Computed values

SnHgSe2 in R3m, neutral Se vacancy (next to 3 Hg), 28-atom cell; r2SCAN+D3(BJ); average nearest-neighbor outward relaxation at the defect site: 0.956 angstrom; maximum atomic displacement in the host lattice: 1.018 angstrom
Ir3TiLa2Si4 in P-4m2, neutral V_Ir defect (5-fold site), 30-atom supercell; r2SCAN; average nearest-neighbor outward relaxation at the defect site: 0.167 angstrom; maximum atomic displacement in the host lattice: 0.256 angstrom